[rev-vdW-DF2] clean Ni(111), ordered monolayer of the alcohol C10H5F17O (R-OH → RO* + ½ H2, R = 1H,1H,2H,2H-perfluorodecyl), packing density 2.4 molecules/nm², 1 per supercell (remark: not checked against measurements; uncertain by about 0.2 μB): adsorption-induced change in the spin magnetic moment of the ferromagnetic slab = 0.0 μB per molecule
[rev-vdW-DF2] bare Co(0001), ordered monolayer of the thiol C6H5F9S (R-SH → RS* + ½ H2, R = 1H,1H,2H,2H-perfluorohexyl), 3.17 molecules per nm², 1 per cell (remark: not checked against measurements; uncertain by about 0.2 μB): adsorption-induced change in the spin magnetic moment of the ferromagnetic slab = -0.7 μB per molecule